[HSE06] Hf2O in Pnnm: calculated bandgap energy = 0.00 eV
[HSE06] Na3IrF6 in P2_1/c: calculated bandgap energy = 4.79 eV